DFT results

| crystal | symmetry | case | theory | result |
|---|---|---|---|---|
| orthorhombic Ga$_{2}$Ru | Fddd, #70 | - | r²SCAN | calculated minimum direct energy gap 1.126 eV |
| tetragonal GeRb$_{2}$Se$_{4}$Zn | I$\bar{4}$2m, #121 | -3% (100) biaxial strain, out-of-plane dimension fixed | GGA-PBEsol | static dielectric constant ε$_{0}$ 8.8 |
| monoclinic iron(II) diphosphate (Fe$_{2}$P$_{2}$O$_{7}$) | C2/m, #12 | - | GAM | max. atomic spin moment m$_{s}$ 3.669 μB |
| SnMgSe2 | P63mc | +0.8% uniaxial strain along [1-100] | r2SCAN+rVV10 | average lateral strain -0.290 % |